| crystal | symmetry | functional | static dielectric constant κ |
|---|---|---|---|
| Hf2PdRuSb2 | #122 | DFT (r2SCAN) | 22.7 |
| CaTm2S4 | Pnma | DFT (r2SCAN) | 14.6 |